Computed values

SrPdCl4 [I4/mcm] by DFT (PBEsol) → volume 24.6 Å³ per atom
KAuC2 [P4_2/mmc], -2.4% biaxial strain in the (001) plane by PET-OMat-S (machine-learned potential) → volume 25.8 Å³ per atom
Ga2AlN2As [P3m1], at 6 GPa by DFT (PBEsol) → volume 13.6 Å³ per atom
ordered Cd0.25Hg0.25Zn0.5S [Cm], at 2 GPa by Stillinger-Weber (force field) → volume 21.7 Å³ per atom